We ran RPBE on rescaled r2SCAN geometries on a free-standing 0.46 nm thick (111) film of Al (Fm-3m) (2 atomic layers, 300 K, current along [1-21]) (remark: not checked against measurements) and found that its G_ball/W is 10.8 G₀/nm, its area-specific ballistic conductance G_bal/A is 1.78 ×10¹⁵ S/m², its ballistic conductance per area normalized to the bulk value is 1.20 and its bulk-normalized conductivity (CRTA, same τ as bulk) is 1.09. We ran DFT-LDA on rutile-type TiO2 with 1 substitutional Lu on the Ti sublattice and 1 interstitial H per 8-formula-unit cell (space group P1, lowest-energy configuration sampled, fully relaxed at zero pressure, a ≤ b in the parent rutile frame) (remark: the same calculation in r2SCAN+rVV10 missed its lab check; undoped rutile TiO2 comes out much too soft) and found that its frequency of the a-polarised soft phonon is 177 cm⁻¹, its b-axis soft-mode frequency is 177 cm⁻¹, its frequency of the soft mode polarized along c is 104 cm⁻¹, its fraction of the a-axis ionic permittivity due to the soft mode is 0.32, its soft-mode dielectric strength normalised to the sum over all polar phonons (E ∥ b) is 0.61 and its fractional soft-mode contribution to ε_ion along c is 0.22. We ran transition-state theory on HSE06-D3(BJ)//r2SCAN+rVV10 on Si2H6 adsorbed on Si(100) (2×1) reconstructed surface with every dimer atom capped by one H (in-plane cell area 1.18 nm²) (remark: not checked against measurements) and found that its log10 of the first-order rate constant for molecular desorption in s⁻¹ at 150 °C is 10.5, its log10 of the first-order rate constant for molecular desorption in s⁻¹ at 250 °C is 11.5, its log10 of the first-order rate constant for molecular desorption in s⁻¹ at 350 °C is 12.1 and its log10 of the first-order rate constant for molecular desorption in s⁻¹ at 450 °C is 12.6. We ran r2SCAN meta-GGA on ThMn12-type TiBe12 (structure optimized with r2SCAN) and found that its G/A (ballistic) across (001) is 0.799 ×10¹⁵ S/m², its G/A (ballistic) across (100) is 0.479 ×10¹⁵ S/m², its G/A (ballistic) across (110) is 0.505 ×10¹⁵ S/m², its G/A (ballistic) across (101) is 0.743 ×10¹⁵ S/m² and its G/A (ballistic) across (111) is 0.709 ×10¹⁵ S/m². When an O vacancy defect (VO) in sinoite (Si2N2O) (charge +1, spin 1/2, about Cs symmetry, nucleus: Si with 3 N at 1.69 to 1.70 Å, with the most spin, mean of 2 alike) is calculated with r2SCAN on HSE06 geometries (remark: this charge is never the stable one), the ∫(ρ↑ − ρ↓) dV over the atom's Voronoi cell is 0.301 electrons. We ran ωB97M-V/SMD//B3LYP-D4 on the Si(GeH3)2(OH)-GeH3 + HO2⁻ reaction in aqueous solution (Si–Ge bond oxidation, SiGe cluster model) (stepwise oxidative pathway, 1 M etchant, 3 added explicit waters) (remark: this method missed its lab check; ωB97M-V's barriers for Ge and SiGe are far above those from measured etch rates) and found that its Gibbs energy of activation at 25 °C taken as the largest increase from the reactants or any preceding minimum is 36.9 kJ mol⁻¹, its log10 of the Eyring rate constant per bond (s⁻¹) at 25 °C and 1 M etchant is 6.3 and its base-10 logarithm of the second-order rate constant per bond in L/(mol·s) from the Eyring equation at 25 °C and infinite dilution is 9.0. We ran CCSD(T)//ωB97X-D3(BJ) on the gas-phase dissociative electron attachment e⁻ + GaMeF → GaMe + F⁻ (remark: not checked against measurements) and found that its thermodynamic energy threshold E_thr at 0 K is 0.66 eV. We ran r2SCAN+rVV10 on monoclinic (P21/c) Hf0.5Zr0.5O2 with Ce on 6.25% of the cation sites (clamped to the polar phase's (111) plane at +2% biaxial strain, in its own lowest orientation, one quasi-random Hf15Zr15Ce2O64 cell) (remark: not checked against measurements) and found that its average clamped static dielectric constant is 20.9, its ε_⊥ at constant strain (long axis ≈55°, twofold axis ≈55° to the film normal, normal within the obtuse monoclinic angle) is 21.7, its tr(ε_∞)/3 is 5.01, its smallest principal component of the clamped static dielectric tensor is 18.0, its intermediate principal component of the static permittivity tensor (clamped) is 21.8 and its largest principal static dielectric constant at fixed strain is 22.9. We ran r2SCAN on HSE06 geometries on a Ti-for-Hf substitution (TiHf) in ordered Hf0.5Zr0.5O2 (Pc) (polar orthorhombic phase, Hf and Zr in alternate (001) planes, charge -2, spin 1, about C1 symmetry, nucleus: Ti with 7 O at 2.15 to 2.41 Å, part of the defect and with the most spin) (remark: transition-metal guests' couplings missed their lab check; much of the isotropic part may be the PAW potential's error; the orbital term is left out, and may be large; in a test radical the isotropic part was over 25% off the all-electron value) and found that its A_iso(⁴⁷Ti) is 19.9 MHz. We ran r2SCAN meta-GGA on the Ge–O complex (Ge_Al–O_i) in alpha-Al2O3 (charge state -1) (remark: such values missed their lab check) and found that its initial-state O 1s core-level shift ΔE_B with respect to the perfect crystal for the atom at 3.0 Å from the defect centre is -1.20 eV, its initial-state O 1s core-level shift ΔE_B with respect to the perfect crystal for the atom at 3.1 Å from the defect centre is -0.81 eV, its initial-state O 1s core-level shift ΔE_B with respect to the perfect crystal for the atom at 3.2 Å from the defect centre is -0.76 eV, its initial-state O 1s core-level shift ΔE_B with respect to the perfect crystal for the atom at 3.4 Å from the defect centre is -0.22 eV, its initial-state ΔE_B(O 1s), defective minus perfect crystal, for a single atom 5.1 Å from the defect centre (lower signed value of 2 site types there) is -0.72 eV and its O 1s BE shift vs. defect-free bulk in the initial-state approximation (single atom 5.1 Å from the defect centre, higher-valued of 2 environments at this distance) is -0.66 eV. We ran scalar-relativistic PBE0 on a neutral Re atom interacting with a second neutral Re atom in vacuum (lowest state found, referenced to the free atoms) (remark: not checked against measurements; lacks spin-orbit coupling, which matters here) and found that its E_int at R = 1.8 Å is -0.003 eV and its E_int at R = 2 Å is -1.934 eV. When gaseous GeFI2 (name: fluorodiiodogermyl radical) is calculated with CCSD(T)//ωB97X-D3(BJ) (remark: not checked against measurements; probably a little low, as the bonds to iodine come out too short), the electron affinity (vertical) is 2.99 eV and the anion vertical detachment energy is 4.08 eV. When Si–O bond cleavage in the silicon oxynitride cluster model SiF3-OSi(NH2)3 by HF in aqueous solution (1 M etchant, 3 more waters treated explicitly, associative channel) is calculated with B3LYP-D4/C-PCM (remark: this method missed its lab check), the Gibbs free energy at 25 °C of the upper point relative to the lower point (points taken from the ωB97M-V barrier) is 38.3 kJ mol⁻¹. When substitutional Mg (MgC) in cubic diamond (C) (charge state 0, S = 1, approximately C_3v symmetry) is calculated with HSE06 hybrid DFT (remark: such values missed their lab check; not corrected for spin contamination), the ZFS parameter D (spin-spin only) is 2302 MHz and the magnitude of the spin-spin contribution to the fine-structure parameter E is 0.00 MHz. We ran r2SCAN ΔSCF on r2SCAN+rVV10 geometries on a C atom (bonded to 2 O and C) of intact adsorbed acetic acid on fluorinated monoclinic HfO2(-111) surface (18.3 F/nm²) (surface coverage 0.76 nm⁻²) (remark: its lab check passed, but had no case like this; the surface is metastable, as it has a lower form; a bond of the surface opens; less sure, as electrons probably drifted into a level that the hole pulls down) and found that its C 1s core ionization energy (relative to the vacuum level of the surface with no adsorbate, calibrated using one experimental peak) is 296.37 eV. We ran CCSD(T)//ωB97X-D3(BJ) on the gas-phase dissociative ionization e⁻ + SiH(NMe2)2 → Si(NMe2)2⁺ + H + 2 e⁻ (remark: not checked against measurements) and found that its thermodynamic energy threshold E_thr at 0 K is 9.35 eV. We ran r2SCAN+rVV10 on a surface Mo atom (bonded to 2 O and 10 Mo, and to Cl of the adsorbate; 1.1 Å below the adsorbate-free surface's top heavy atom) beside reacted SiCl4 (split into Cl3Si (on O) and Cl (on Mo)) on Mo(110), with half a layer of O in threefold hollows (2×1) (coverage 0.89 per nm²) (remark: other products may be lower) and found that its smallest bonded Mo–O distance is 2.04 Å, its longest Mo–O bond length is 2.27 Å, its minimum bond distance r_min(Mo–Mo) is 2.68 Å, its longest Mo–Mo bond length is 3.18 Å and its molybdenum–chlorine bond distance to the adsorbate is 2.55 Å. When the reaction Si-O + HBr → Si-Br + H-O of one molecule with one Si-O bond in non-crystalline SiO2 (one typical bond, r = 1.61 Å, θ(Si–O–Si) = 158°, nearest neighbors of attacked Si: 4 O, of leaving O: 2 Si) is calculated with PBE0-D3(BJ) on r2SCAN+rVV10 geometries (remark: the same calculation in r2SCAN+rVV10 missed its lab check on reaction energies; a learned potential made the glass), the Δ_rE relative to the infinitely separated molecule and glass, negative if exoergic is 1.19 eV. We ran HISS on interstitial H near the interface of SiO2 on the polar faces of GaN (within amorphous SiO2, 0.1 Å from interface 2, where it meets the (000-1) nitrogen face of GaN, attached to 1 N at charge +1 versus 1 Si at charge -1) (remark: one site in one model; one charge is only metastable; the H stays a proton, with its electrons on the stack's own atoms; the same calculation in HSE06 missed its lab check) and found that its trap energy E_T − E_V for the +1/0 transition, with respect to the GaN valence band is 4.44 eV. We ran harmonic transition-state theory on optB88-vdW//rev-vdW-DF2 on the reaction RuO(cymene)* → RuO* + cymene* on Ru(0001) (cymene: p-cymene) (remark: the same calculation in rev-vdW-DF2 missed its lab check on barriers; only an estimate, as no saddle converged) and found that its log10 of the forward rate coefficient in s⁻¹ at 200 °C is 0.0, its log10 of the forward rate coefficient in s⁻¹ at 300 °C is 2.4, its log10 of the forward rate coefficient in s⁻¹ at 400 °C is 4.0 and its log10(k_rev/s⁻¹) at 300 °C, per site at unit coverages is 0.2. When the surface reaction Ir(CH2CHCH2)(ads) + O(ads) → Ir(ads) + CH2CH(CH2)O(ads) on Ir(211) is calculated with RPBE//rev-vdW-DF2 (remark: this method puts whole depositions too far uphill), the ΔE_r (each adsorbed species calculated separately) is 1.44 eV. When the aqueous cleavage of the Si-N bond of Si(NH2)F2-N(SiH3)2 (a cluster model of silicon nitride) by HF with H3O⁺ (3 further explicit waters, etchant at 1 mol/L, its parts already together, associative path) is calculated with ωB97M-V/SMD//B3LYP-D4 (remark: this method missed its lab check), the E_elec(RC) rel. to isolated reactants is -46.5 kJ mol⁻¹, the relative electronic energy of TS1 (Si–F formation and H transfer, separated reactants set to zero) is -49.7 kJ mol⁻¹, the electronic energy of the first intermediate (adduct) relative to the separated reactants is -116.7 kJ mol⁻¹, the TS2 electronic energy referenced to the free reactants (Si-O bond-forming step) is -97.5 kJ mol⁻¹, the electronic energy of the addition intermediate Int2 relative to the separated-reactant asymptote is -126.7 kJ mol⁻¹ and the ΔE_el of the H-transfer transition state TS3 vs. separated reactants is -114.1 kJ mol⁻¹. When an ordered monolayer of the sulfonic acid C8H18O3S (R-SO3H → RSO3* + H*, R = octyl, H* on a surface anion) on bare monoclinic WO3(001) (1.84 molecules per nm², 1 per cell) is calculated with optB88-vdW on rev-vdW-DF2 geometries (remark: not checked against measurements; protons moved, so the layer isn't quite the equation's product), the reaction energy per molecule relative to the uncoated surface and gas-phase molecules (negative = favorable) is -2.18 eV. We ran HSE06 hybrid DFT on interstitial Co in zinc-blende AlP (F-43m) (remark: a lower state may be missing; a charge may not be stable; this method missed its lab check) and found that its highest stable charge state is 2 e.